First-principles data

When orthorhombic LaRhAg (Pmma, No. 51) is calculated with r2SCAN, the La 5d contribution to N(E_F) in states per eV per La atom is 0.47, the La 4f contribution to N(E_F) in states per eV per La atom is 0.057, the Rh 4d contribution to N(E_F) in states per eV per Rh atom is 0.67 and the Ag 4d contribution to N(E_F) in states per eV per Ag atom is 0.052.

We ran r2SCAN on triclinic CuIn2SeS3 (P1, No. 1) and found that its Cu 3d contribution to N(E_F) in states per eV per Cu atom is 1.01, its In 5s contribution to N(E_F) in states per eV per In atom is 0.010, its In 5p contribution to N(E_F) in states per eV per In atom is 0.040, its Se 4p contribution to N(E_F) in states per eV per Se atom is 0.74 and its S 3p contribution to N(E_F) in states per eV per S atom is 0.50.

When hexagonal BaCuP (P63/mmc, No. 194) is calculated with r2SCAN, the Ba 5d contribution to N(E_F) in states per eV per Ba atom is 0.15, the Cu 3d contribution to N(E_F) in states per eV per Cu atom is 0.042 and the P 3p contribution to N(E_F) in states per eV per P atom is 0.092.

We ran r2SCAN on orthorhombic V5Cr (Cmmm, No. 65) and found that its V 3d contribution to N(E_F) in states per eV per V atom is 1.14 and its Cr 3d contribution to N(E_F) in states per eV per Cr atom is 0.84.

We ran r2SCAN+rVV10 on Pb6S5 (C2/m) and found that its Pb 6s contribution to N(E_F) in states per eV per Pb atom is 0.005, its Pb 6p contribution to N(E_F) in states per eV per Pb atom is 0.065 and its S 3p contribution to N(E_F) in states per eV per S atom is 0.015.

We ran r2SCAN on Y4MnGe8 (Pmm2) and found that its Y 4d contribution to N(E_F) in states per eV per Y atom is 0.35, its Mn 3d contribution to N(E_F) in states per eV per Mn atom is 0.59, its Ge 4s contribution to N(E_F) in states per eV per Ge atom is 0.022 and its Ge 4p contribution to N(E_F) in states per eV per Ge atom is 0.23.

When orthorhombic LaNiZnGa2 (Imm2, No. 44) is calculated with r2SCAN, the La 5d contribution to N(E_F) in states per eV per La atom is 0.83, the La 4f contribution to N(E_F) in states per eV per La atom is 0.092, the Ni 3d contribution to N(E_F) in states per eV per Ni atom is 0.64, the Zn 3d contribution to N(E_F) in states per eV per Zn atom is 0.014, the Ga 4s contribution to N(E_F) in states per eV per Ga atom is 0.041 and the Ga 4p contribution to N(E_F) in states per eV per Ga atom is 0.39.

When TlNiIO6 (P312) is calculated with r2SCAN, the Tl 6s contribution to N(E_F) in states per eV per Tl atom is 0.006, the Tl 6p contribution to N(E_F) in states per eV per Tl atom is 0.003, the Ni 3d contribution to N(E_F) in states per eV per Ni atom is 0.29, the I 5p contribution to N(E_F) in states per eV per I atom is 0.002 and the O 2p contribution to N(E_F) in states per eV per O atom is 0.049.

When orthorhombic CaWB4 (Pbam, No. 55) is calculated with r2SCAN, the Ca 3d contribution to N(E_F) in states per eV per Ca atom is 0.061, the W 5d contribution to N(E_F) in states per eV per W atom is 0.23 and the B 2p contribution to N(E_F) in states per eV per B atom is 0.038.

When tetragonal Nb5W4 (I4/mmm, No. 139) is calculated with r2SCAN, the Nb 4d contribution to N(E_F) in states per eV per Nb atom is 0.64 and the W 5d contribution to N(E_F) in states per eV per W atom is 0.51.

When tetragonal Ca9In4H (I4/m, No. 87) is calculated with r2SCAN, the Ca 3d contribution to N(E_F) in states per eV per Ca atom is 0.48, the In 5s contribution to N(E_F) in states per eV per In atom is 0.017, the In 5p contribution to N(E_F) in states per eV per In atom is 1.12 and the H 1s contribution to N(E_F) in states per eV per H atom is 0.007.

When monoclinic Ca2RhN2 (C2/m, No. 12) is calculated with r2SCAN, the Ca 3d contribution to N(E_F) in states per eV per Ca atom is 0.071, the Rh 4d contribution to N(E_F) in states per eV per Rh atom is 0.38 and the N 2p contribution to N(E_F) in states per eV per N atom is 0.15.